HSE gives the (010) surface of AsCdGeP in Cc, No. 9 (8.2 Å film) a computed VBM–CBM gap of 1.35 eV.